DFT results

At the LDA on PBEsol geometries level, randomly placed Si vacancies in ScSi (Cmcm) (6.2 per 100 lattice sites, or 12% of the Si sites, begun with parallel moments) (remark: from only two cells; relaxed without spin) shows a Fermi-level DOS per atom of 0.68 states/(eV atom).
According to r2SCAN, a free-standing 0.76 nm thick (111) film of CoSi (P213) (12 atomic layers, unlike faces with the top one Co-terminated and cut 0.71 Å above the next Si layer, with 3 O atoms/nm² adsorbed in an ordered layer on the top face) (remark: magnetic here, unlike the bulk, perhaps spuriously; functionals differ widely on its moments) has a N(E_F) per atom of the conductor of 0.139 states/(eV atom).
At the r2SCAN level, a free-standing 0.43 nm thick (10-11) film of NbSi2 (P6222) (11 atomic layers, both faces Si-terminated and cut 0.67 Å above the next Si layer) (remark: the relaxation wasn't fully converged; magnetic here, unlike the bulk, perhaps spuriously; functionals differ widely on its moments) shows a Fermi-level DOS per atom of 0.307 states/(eV atom).
According to RPBE on rescaled r2SCAN geometries, a freestanding (100) thin film (t = 0.69 nm) of NbAs (I4₁md, no. 109) (4 atomic layers, with 2.4 Cl atoms/nm² adsorbed in an ordered layer on the top face) (remark: a slightly lower magnetic state may exist) has a N(E_F) per atom of the conductor of 0.727 states/(eV atom).
According to PBEsol on rescaled r2SCAN geometries, a freestanding (110) thin film (t = 0.22 nm) of Os₂Al₃ (I4/mmm, no. 139) (1 atomic layer) has a Fermi-level DOS per atom of 0.814 states/(eV atom).
At the r2SCAN on PBEsol geometries level, randomly placed Zn atoms on Si sites in NiSi (Pnma) (3.1 per 100 lattice sites, or 6% of the Si sites) shows a Fermi-level DOS per atom of 0.24 states/(eV atom).
According to PBEsol, Nb randomly substituted for W in W (Im3̄m, no. 229) (12.0 per 100 lattice sites) has a Fermi-level DOS per atom of 0.37 states/(eV atom).
According to PBEsol + non-self-consistent spin-orbit coupling on rescaled r2SCAN geometries, an unsupported nanowire of diameter 0.44 nm with its axis along [110], made of Ru₂Al₃ (I4/mmm, no. 139) (5 atoms per repeat, as Al3Ru2) (remark: functionals differ widely on its moments; its moments gain little, and may vanish with more k-points) has a Fermi-level DOS per atom of 0.954 states/(eV atom).
According to RPBE on rescaled r2SCAN geometries, a free-standing 2.39 nm thick (110) film of ScAl (Pm-3m) (10 atomic layers) has a Fermi-level DOS per atom of 0.476 states/(eV atom).
At the PBEsol level, randomly placed W atoms on Rh sites in RhAl (Pm-3m) (11.8 per 100 lattice sites, or 24% of the Rh sites) shows a Fermi-level DOS per atom of 0.36 states/(eV atom).
According to PBEsol + non-self-consistent spin-orbit coupling on rescaled r2SCAN geometries, a free-standing 1.12 nm thick (100) film of PdSi (Pnma) (16 atomic layers, both faces Si-terminated and cut 0.97 Å above the next Pd layer) has a Fermi-level DOS per atom of 0.334 states/(eV atom).
At the RPBE on rescaled r2SCAN geometries level, a free-standing 1.92 nm diameter [111] nanowire of NiAl (Pm-3m) (122 atoms per repeat, as Al61Ni61) shows a Fermi-level DOS per atom of 0.564 states/(eV atom).